DFT results

formula & space group & system & functional & result & experimental value \\
\hline
cubic V (111) surface & Im-3m & slab thickness = 7.7 Å & HSE12 & work function 4.05 eV & V (Im-3m): work function 4.11 eV (approximate, photoelectric threshold) \\
cubic CoLaSrH6 & F-43m & - & PBEsol+DMFT & max. long-lived d moment (PM state) 0.577 Bohr magnetons; maximum equal-time d-shell moment 1.369 Bohr magnetons & - \\
tetragonal Mo3Ti5 (110) surface & P4/mmm & slab thickness = 6.7 Å & GGA-PBEsol & surface energy γ 2.27 J m-2 & - \\
monoclinic Zn4MgCdO6 & Cm & - & r2SCAN meta-GGA & crystal density 5.447 g/cc; average nearest-neighbor distance ⟨dNN⟩ 1.982 Å; unit cell dimension a 12.06 Å; b 3.293 Å; c lattice constant 7.832 Å; β angle of the conventional unit cell 104.3 degrees & - \\